Computed values

r²SCAN gives the (103) surface of W5Mo3 (P4/mmm) a vacuum work function of 4.4 eV.